Computed values

| Compound | Symmetry | Case | Theory | Result |
|---|---|---|---|---|
| Ag2Al2STeSe2 | C2 | -0.5% biaxial strain in the (001) plane | r²SCAN | distance from Ag to its farthest first-shell neighbor 2.786 angstrom; lattice strain perpendicular to the (001) planes 0.587 % |
| monoclinic Ag3As11 | Cm, monoclinic | -1% (001) biaxial strain | HSE | distance from Ag to its farthest first-shell neighbor 2.731 angstrom |
| orthorhombic Au6LiAg | Cmmm, orthorhombic | +0.75% strain applied along the [010] axis | r²SCAN | distance from Ag to its farthest first-shell neighbor 2.912 angstrom; avg. transverse strain εT -0.326 % |
| monoclinic AgGeSeS2 | C2/m, monoclinic | +3% (001) biaxial strain | r2SCAN+D3(BJ) | distance from Ag to its farthest first-shell neighbor 2.596 angstrom; lattice strain perpendicular to the (001) planes -3.241 % |